Calculated properties

Formula & Space group & Case & Method & IP [eV] \\
\hline
SiAsS & P-1 & sheet, 1 layer & r2SCAN+D3(BJ) & 5.78 \\